Simulation summary

[DFT-r2SCAN] Ca2PtScO6 (P2_1/c): cohesive energy with spin-orbit coupling = 5.57 eV/atom
[DFT-r2SCAN] Rb2Zn3PtF12 (R-3m): cohesive energy with spin-orbit coupling = 3.64 eV/atom
[DFT-r2SCAN] α-Na2PtO3 (C2/c): cohesive energy with spin-orbit coupling = 3.98 eV/atom
[r²SCAN+rVV10] C30H2F20O4Pt (P-1): cohesive energy with spin-orbit coupling = 5.47 eV/atom